First-principles data

orthorhombic NiC2N4H2 (Pnnm); DFT-r2SCAN; depth of the other spin channel's band edge below the valence band maximum: 0.47 eV; opposite-spin conduction band edge above the CBM: 1.75 eV
15R-ZnS; DFT-r2SCAN; band-gap shift per unit pressure: 59.0 meV/GPa; calculated slope of E_g versus the natural logarithm of volume: -4.62 eV; calculated direct-gap volume deformation potential a_V: -4.62 eV; incompressibility K: 78.4 GPa [measured: ZnS (phase not stated): pressure slope of the gap = 57 meV/GPa, bulk modulus = 76.9 GPa]
tetragonal BaPt2Zn9 (I41/amd); DFT-r2SCAN; orbital-resolved DOS at E_F for Ba 5d (eV⁻¹ per Ba atom): 1.03; orbital-resolved DOS at E_F for Pt 5d (eV⁻¹ per Pt atom): 0.27; orbital-resolved DOS at E_F for Zn 3d (eV⁻¹ per Zn atom): 0.009
rhombohedral Y2Ni2Ir5 (R-3m); DFT-r2SCAN; average Bader volume of Y: 14.1 Å^3; average Bader volume of Ni: 11.6 Å^3; average Bader volume of Ir: 19.2 Å^3
rhombohedral CaCeN2 (R-3m); DFT-r2SCAN; conduction-band density-of-states effective mass: 11 mₑ; effective density of states in the conduction band at 300 K: 9.3e+20 cm^-3; energy offset of the second conduction band from the first: 0.28 eV; m_h: 1.6 mₑ; density of states effective mass of holes: 4.4 mₑ; 300 K effective density of valence-band states N_V: 2.3e+20 cm^-3
triclinic C24H24N2O12 (P-1); r²SCAN+rVV10; per-atom electron population of the occupied C(2p) states: 2.5; VBM-referenced center of mass of the occupied C 2p partial DOS: -5.70 eV; per-atom electron population of the occupied H(1s) states: 0.5; VBM-referenced center of mass of the occupied H 1s partial DOS: -7.31 eV; per-atom electron population of the occupied O(2p) states: 4.8; VBM-referenced center of mass of the occupied O 2p partial DOS: -4.66 eV
V2IBr5 (P1); r²SCAN+U+rVV10; E_form: -0.9 eV/atom
orthorhombic Sc6Zn2In (Immm); DFT-r2SCAN; worst-axis ρ_0λ: 82.3 ×10⁻¹⁶ Ω m²
MnRhAs6 (C2/m); DFT-r2SCAN; average volume per atom: 19 Å³ per atom
rhombohedral Na3Tl3MgCl8 (R-3m); r²SCAN+rVV10 shifted to the HSE06 gap; direct optical absorption onset E_onset at 1 μm⁻¹: 4.63 eV; calculated energy difference ΔE (absorption onset minus band gap): 0.85 eV; direct optical absorption onset E_onset at 10 μm⁻¹: 4.75 eV; direct absorption coefficient at 589 nm: 0.00 per μm; maximum theoretical PV efficiency for a 0.5-micrometer-thick absorber (direct absorption only): 0.0 %
tetragonal Ba5Mg4Ag4 (I4/m); DFT-r2SCAN; hyperbolic spectral bandwidth Δ(ħω): 0.00 eV; interband ε_2 averaged over 800–2500 nm: 38
monoclinic La4NiGe2 (P21/m); DFT-r2SCAN; mean net atomic charge of La from Bader analysis: 1.14 e; mean net atomic charge of Ni from Bader analysis: -1.11 e; mean net atomic charge of Ge from Bader analysis: -1.73 e
Ti4V2Mo5 (P-1); DFT-r2SCAN; shear modulus: 55.1 GPa; elastic modulus: 150 GPa; Poisson's ratio: 0.36; density: 7.55 g/cc; incompressibility K: 174 GPa; universal anisotropy index A^U: 0.38
Mg2In3Ga4 (P-1); DFT-r2SCAN; optical reflectivity R at 450 nm: 82 %; optical reflectivity R at 550 nm: 82 %; optical reflectivity R at 633 nm: 81 %; optical reflectivity R at 650 nm: 81 %
orthorhombic Ra4PoI5 (Immm); r²SCAN+rVV10; density of states at the Fermi energy including spin-orbit interaction: 0.35 per eV per atom
orthorhombic Na2PtO2 (Immm); DFT-r2SCAN; a-axis hole mass m_h,a: 1.0 mₑ; hole eff. mass (b direction): 9.4 mₑ; m_h* (∥ c): 11 mₑ
triclinic BaFeSn2F8 (P-1); r²SCAN+U; electric field gradient V_zz at Sn: -20.6 ×10²¹ V/m²; Sn-site field-gradient asymmetry parameter: 0.23
orthorhombic Ca3Ni6Sb5 (Pmmn); DFT-r2SCAN; average volume per atom: 19 Å³ per atom
cubic Mg8Pt4B (Fd-3m); DFT-r2SCAN; volume-normalized absorption cross section of a small nanosphere in water (400–700 nm): 20 μm²/μm³; volume-normalized absorption cross section of a small nanosphere in water (700–1350 nm): 4.1 μm²/μm³
tetragonal Cu2AuAl (I4/mmm); DFT-r2SCAN; mean net atomic charge of Cu from Bader analysis: -0.11 e; mean net atomic charge of Au from Bader analysis: -1.54 e; mean net atomic charge of Al from Bader analysis: 1.76 e
triclinic ordered Ga0.5Al0.5 (P-1); DFT-r2SCAN (remark: metallic, and in good metals electrons carry most of the heat); ratio of bulk to shear moduli (K/G): 5.13; compressional wave velocity: 4.37 km s⁻¹; transverse speed of sound: 1.72 km s⁻¹; average elastic wave velocity v_m: 1.95 km s⁻¹; Debye temperature θ_D: 228 K; minimum lattice thermal conductivity κ_min: 0.67 W/mK
rhombohedral TiNb3O6 (R-3); r²SCAN+U; in-plane electron effective mass m*_ab: 3.4 mₑ; effective electron mass in the c direction: 4.2 mₑ
tetragonal Hf2Ni2Cu (P4/mbm); DFT-r2SCAN; average Bader volume of Hf: 13.7 Å^3; average Bader volume of Ni: 16.1 Å^3; average Bader volume of Cu: 16.7 Å^3
tetragonal Mg2Pt5ZnSi2 (P4/mbm); DFT-r2SCAN; average volume per atom: 15 Å³ per atom